Simulation summary

PBEsol predicts that a nanosheet of PbCl2 (lead(II) chloride) (in-plane εxx = εyy = +3%) has an ionization energy of 7.19 eV.
PBEsol predicts that a nanosheet of MoSe2 (molybdenum diselenide) (in-plane εxx = εyy = +0.5%) has an ionization energy of 5.38 eV.
HSE06 predicts that a nanosheet of GeBi2Te4 has an ionization energy of 5.43 eV.
PBEsol predicts that a nanosheet of ZrSeS (remark: doubtful) has an ionization energy of 6.05 eV.